HfPtS2Se2 (space group P3m1), As substituting for Se (next to 3 Pt), 1 in 8 / r²SCAN+rVV10 (remark: doubtful: the moment doesn't fit the electron count, so bands are partly filled on this k-mesh) / net magnetic moment of the simulation cell (spin only): 0.889 μB / largest atomic spin magnetic moment: 0.156 μB
triclinic BaSr$_{2}$CrF$_{8}$ (space group P-1, No. 2), neutral vacancy on the Sr sublattice, 36-atom supercell / PBEsol+U / net magnetic moment of the simulation cell (spin only): 10 μB / largest atomic spin magnetic moment: 3.811 μB
MgZn3S4 (space group I-42m), Sb substituting for S, 1 in 16 / r²SCAN (remark: doubtful) / net magnetic moment of the simulation cell (spin only): 0.332 μB / largest atomic spin magnetic moment: 0.091 μB
Mn4SnO8 (space group C2/m), neutral O vacancy (site 1 of 3), 26-atom cell / PBEsol (remark: not the ground state) / net magnetic moment of the simulation cell (spin only): 32 μB / largest atomic spin magnetic moment: 3.369 μB
chalcopyrite copper thiogallate, C-on-Ga substitution, x_C = 25% / SCAN / net magnetic moment of the simulation cell (spin only): 1 μB / largest atomic spin magnetic moment: 0.374 μB
monoclinic Rb$_{2}$ZnAsH (space group P2$_{1}$/m, No. 11), neutral vacancy on the Rb sublattice (17-fold site), 30-atom supercell / SCAN+rVV10 / net magnetic moment of the simulation cell (spin only): 0.999 μB / largest atomic spin magnetic moment: 0.134 μB
cubic silver tetracyanoborate (space group P-43m, No. 215), Sc-on-Ag substitution, on 1 of 4 sublattice sites / r²SCAN / net magnetic moment of the simulation cell (spin only): 2 μB / largest atomic spin magnetic moment: 0.572 μB
monoclinic HfTiGe$_{2}$O$_{8}$ (space group Pm, No. 6), N-on-O substitution (site 7 of 8), on 1 of 32 sublattice sites / r²SCAN+rVV10 / net magnetic moment of the simulation cell (spin only): 1 μB / largest atomic spin magnetic moment: 0.721 μB
MoSi2-type Ti2Pd (space group I4/mmm), Mn substituting for Ti, 1 in 18 / PBEsol (remark: doubtful) / net magnetic moment of the simulation cell (spin only): 2.538 μB
orthorhombic In$_{4}$Al$_{2}$P$_{5}$As (space group Pmm2, No. 25), Pb-on-Al substitution (site 1 of 2), on 1 of 4 sublattice sites / PBEsol (remark: doubtful) / net magnetic moment of the simulation cell (spin only): 0.038 μB / largest atomic spin magnetic moment: 0.005 μB
tetragonal Ba$_{2}$Sc$_{2}$O$_{5}$ (space group P4/mmm, No. 123), Y-on-Ba substitution (8-fold site), on 1 of 8 sublattice sites / HSE06 (remark: doubtful) / net magnetic moment of the simulation cell (spin only): 0.500 μB / largest atomic spin magnetic moment: 0.019 μB
hexagonal barium metatitanate (space group P6$_{3}$/mmc, No. 194), Ag-on-Ti substitution (site 1 of 2), on 1 of 6 sublattice sites / PBEsol / net magnetic moment of the simulation cell (spin only): 1 μB / largest atomic spin magnetic moment: 0.336 μB
tetragonal titanium(IV) oxide (space group I4/m, No. 87), N-on-O substitution (2-fold site), on 1 of 24 sublattice sites / r²SCAN / net magnetic moment of the simulation cell (spin only): 1 μB / largest atomic spin magnetic moment: 0.591 μB
orthorhombic Ga$_{4}$PAs$_{2}$Sb (space group Amm2, No. 38), neutral vacancy on the Sb sublattice, 32-atom supercell / r²SCAN+D3(BJ) / net magnetic moment of the simulation cell (spin only): 0.926 μB
cubic Fr$_{3}$FeF$_{6}$ (space group Fm-3m, No. 225), Mn-on-Fe substitution, on 1 of 4 sublattice sites / r²SCAN / net magnetic moment of the simulation cell (spin only): 19 μB / largest atomic spin magnetic moment: 4.173 μB
monoclinic Ga$_{3}$AlP$_{2}$As$_{2}$ (space group Pm, No. 6), neutral vacancy on the Ga sublattice (site 1 of 3), 32-atom supercell / HSE06 (remark: doubtful) / net magnetic moment of the simulation cell (spin only): 1 μB
M-carbon (C), neutral Li at an interstitial site, 32-atom supercell / r²SCAN / net magnetic moment of the simulation cell (spin only): 1 μB / largest atomic spin magnetic moment: 0.261 μB
trigonal RbGaBiH (space group P3m1, No. 156), neutral vacancy on the H sublattice, 36-atom supercell / BEEF-vdW (remark: doubtful) / net magnetic moment of the simulation cell (spin only): 0.500 μB / largest atomic spin magnetic moment: 0.076 μB
monoclinic CsH$_{4}$AlO$_{2}$F$_{4}$ (space group C2/c, No. 15), neutral vacancy on the F sublattice (site 1 of 2), 24-atom supercell / HSE06 / net magnetic moment of the simulation cell (spin only): 1 μB / largest atomic spin magnetic moment: 0.045 μB
orthorhombic strontium selenite (space group Pnma, No. 62), Sb-on-Se substitution, x_Sb = 12.5% / SCAN+rVV10 / net magnetic moment of the simulation cell (spin only): 1.002 μB / largest atomic spin magnetic moment: 0.215 μB
chalcopyrite copper aluminum selenide, Ta-on-Cu substitution, on 1 of 8 sublattice sites / r²SCAN+D3(BJ) / net magnetic moment of the simulation cell (spin only): 3.926 μB / largest atomic spin magnetic moment: 1.778 μB
trigonal Mg$_{3}$Cd$_{2}$HgS$_{6}$ (space group P3m1, No. 156), Au-on-Hg substitution, on 1 of 4 sublattice sites / r²SCAN+D4 (remark: doubtful: the moment doesn't fit the electron count, so bands are partly filled on this k-mesh) / net magnetic moment of the simulation cell (spin only): 0.556 μB / largest atomic spin magnetic moment: 0.144 μB
2H-tungsten(IV) selenide (space group P6$_{3}$/mmc, No. 194), Lu-on-W substitution, on 1 of 8 sublattice sites / r²SCAN+rVV10 (remark: doubtful: the moment doesn't fit the electron count, so bands are partly filled on this k-mesh) / net magnetic moment of the simulation cell (spin only): 2.135 μB / largest atomic spin magnetic moment: 0.402 μB
orthorhombic iron disilicide, Cd-on-Si substitution (site 2 of 2), x_Cd = 6.25% / WC (remark: doubtful: the moment doesn't fit the electron count, so bands are partly filled on this k-mesh) / net magnetic moment of the simulation cell (spin only): 1.835 μB / largest atomic spin magnetic moment: 0.754 μB